Simulation summary

HfF4(-111), reaction Hf* + 4 F* + 2 Sn(acac)2(g) → Hf vacancy + HfF2(acac)2(g) + 2 SnF(acac)(g) at a top Hf atom (originally bonded to 6 F), 1.78 nm² cell | ωB97M-V//r2SCAN+rVV10 (remark: r2SCAN+rVV10 missed its lab check on which materials etch) | overall reaction energy per atom removed 1.90 eV
six-coordinated surface site of GaF3(01-12), reaction Ga* + 3 F* + HCOOH(g) → Ga vacancy + GaF2(HCOO)(g) + HF(g) at a top Ga atom (originally bonded to 6 F), 2.01 nm² cell | RPBE//r2SCAN+rVV10 (remark: r2SCAN+rVV10 missed its lab check on which materials etch) | overall reaction energy per atom removed 1.80 eV
ScF3 bulk [Pm-3m], etch reaction ScF3(s) + 3 CH3COOH(g) → Sc(CH3COO)3(g) + 3 HF(g) | RPBE//r2SCAN+rVV10 (remark: only r2SCAN+rVV10 has a lab check's verdict) | overall reaction energy per atom removed 2.55 eV
6-coordinate surface site on α-AlF3(01-12), reaction Al* + 3 F* + 3 H2(g) → Al vacancy + AlH3(g) + 3 HF(g) at a top Al atom (originally bonded to 6 F), 1.92 nm² cell | ωB97M-V//r2SCAN+rVV10 (remark: r2SCAN+rVV10 missed its lab check on which materials etch) | overall reaction energy per atom removed 10.57 eV